First-principles data

1. CdZnSeTe [#6], under biaxial strain of +1% in the (001) plane: PET-MAD-S 1.6+D3(BJ) (machine-learned potential) energy relative to the unstrained cell 1.302 meV/atom, mean in-plane stress, positive in tension 0.736 GPa
2. HfZr3C3N [R3m], +2.4% biaxial strain in the (0001) plane: PET-OMAD-S (machine-learned potential) energy relative to the unstrained cell 18.97 meV/atom, mean in-plane stress, positive in tension 10.06 GPa
3. Mg2ScGa3O8 [Cm], +1.5% biaxial strain in the (001) plane, other dimensions held: DFT (PBE) energy relative to the unstrained cell 4.892 meV/atom, mean in-plane stress, positive in tension 4.753 GPa
4. ZnO [P42/mnm], -0.5% biaxial strain in the (001) plane: PET-OMAD-S (machine-learned potential) energy relative to the unstrained cell 0.256 meV/atom, mean in-plane stress, positive in tension -0.666 GPa
5. Cd3ZnTe2Se2 [#6], under biaxial strain of -0.75% in the (001) plane: PET-OMat-S (machine-learned potential) energy relative to the unstrained cell 0.736 meV/atom, mean in-plane stress, positive in tension -0.512 GPa
6. KNaH2Te2 [Pm], +2.4% uniaxial strain along [010]: PET-MAD-S 1.6 (machine-learned potential) energy relative to the unstrained cell 0.579 meV/atom, uniaxial stress, positive in tension 0.300 GPa
7. Ag3LiS2 [#72], -1.5% axial strain in the [100] direction: CHGNet 0.3.0 (machine-learned potential) energy relative to the unstrained cell 0.076 meV/atom, uniaxial stress, positive in tension -0.090 GPa
8. ordered CoGe0.25Si0.75 [#146], under biaxial strain of -1.5% in the (0001) plane: DFT (PBE) energy relative to the unstrained cell 6.352 meV/atom, mean in-plane stress, positive in tension -5.905 GPa
9. CaTi4S8 [#166], +2% axial strain in the [11-20] direction: PET-OMat-S (machine-learned potential) energy relative to the unstrained cell 2.732 meV/atom, uniaxial stress, positive in tension 1.983 GPa
10. MnFeCoNi [P2/m], -1.5% biaxial strain in the (001) plane: MACE-MPA-0 (machine-learned potential) energy relative to the unstrained cell 5.206 meV/atom, mean in-plane stress, positive in tension -5.242 GPa
11. Bi2Sb2Te3Se3, sheet, +0.8% biaxial strain in its plane: DFT (PBE) energy relative to the unstrained cell 0.692 meV/atom, mean in-plane stress, positive in tension 0.541 N/m
12. K4Sb2O5 [#38], -3.6% uniaxial deformation along [001], cell otherwise fixed: DFT (PBE) (remark: doubtful) energy relative to the unstrained cell 4.398 meV/atom